formula & space group & method & result \\
\hline
PdS4Sb2 & P21/c & r²SCAN+rVV10 & layer electron affinity 4.04 eV; layer thickness between outermost nuclei 2.50 Å; layer strain when freed -1.7 %; layer spacing in the crystal 4.34 Å; shortest contact between layers 3.32 Å \\
O3Sb2 & C2/m & r²SCAN+rVV10 & layer electron affinity 1.67 eV; layer thickness between outermost nuclei 2.06 Å; layer spacing in the crystal 4.38 Å; shortest contact between layers 3.62 Å \\